First-principles data

1. NiSb2O6 (P42/mnm): r²SCAN+U compression modulus 202 GPa
2. Nb$_5$TiC$_6$ (C2/m), cobalt dissolved at low concentration: r2SCAN dilute heat of solution of Co 2.39 eV, enthalpy of solution of Co at saturation 2.39 eV, ΔV$_{rel}$(Co) -0.6 Å3
3. Al$_4$GaSb$_5$ (Imm2), neutral aluminum vacancy, Al-rich conditions: r2SCAN energy of formation 3.02 eV
4. Bi4MgO9 (P2/c), (11-2) surface: r2SCAN specific surface energy 0.69 J m-2
5. CaMnO3 (Pnma): r2SCAN (remark: without LO-TO splitting) highest Γ-point phonon frequency 778 1/cm
6. dhcp La (P6$_3$/mmc), (10$\bar{1}$2) face: r2SCAN specific surface energy 0.76 J m-2
7. Fe11Si5 (Pm-3m), (100) surface: the study of adsorption in BEEF-vdW (on RPBE's structures) Bayesian error estimate σ for the adsorption energy of sulfur (BEEF-vdW) 0.18 eV
8. Cu3Si (P63/mmc): PBEsol volume per atom 11.6 Å3/atom
9. In$_7$FeMg$_8$F$_{40}$ (C2): r2SCAN (remark: the magnetic order is undecided) largest atom-resolved magnetic moment 3.97 μ_B, saturation magnetic polarisation J$_s$ 0.08 T, FM stabilisation energy against the most favourable competing order 0.0 meV per magnetic atom
10. Cu$_2$AgSbS$_4$ (I$\bar{4}$2m): r2SCAN compression modulus 69 GPa
11. Ru$_2$Mg$_3$O$_7$ (C2/m): r2SCAN formation energy from the elements -1.59 eV/atom
12. diopside (CaMgSi2O6) (C2/c): r2SCAN formation energy from the elements -3.19 eV/atom [observed: formation enthalpy = -3206.2 kJ/mol (diopside, 298 K)]
13. CdCu$_2$SiSe$_4$ (Pmn2$_1$): DD-r²SCANH with spin-orbit coupling calculated E$_g$ 1.59 eV
14. NpHg$_2$O$_4$ (C2/c): HSE06 calculated E$_g$ 2.19 eV
15. NdNi6Ge4 (P-6m2), (10-10) surface, no spin: LDA specific surface energy 1.83 J m-2
16. hexagonal TbO$_3$H$_3$: r2SCAN formation energy from the elements -2.12 eV/atom